First-principles data

Formula	Case	Method	Calculated maximum gap around the Fermi energy [eV]	Calculated energy gap between occupied and unoccupied states [eV]
Mo<sub>2</sub>S<sub>3</sub>Te	W<sub>Mo</sub> (next to 4 S and 2 Te) in a sheet, 1 out of 12	HISS	1.933	1.933